DFT results

## InGaZnO<sub>4</sub> with an amorphous structure, O atom (bonded to 3 Ga; 2.50 Å from the defect) at an O vacancy (charge +2; the missing O was bonded to 1 Ga and 2 Zn; nearest metals Zn at 2.2 Å, Ga at 2.5 Å, Zn at 2.8 Å, Ga at 3.1 Å and Ga at 3.5 Å)
HSE06 on r2SCAN geometries results
remark: such values missed their lab check; a learned potential made the glass
quadrupole coupling C_Q of ¹⁷O: 4.45 MHz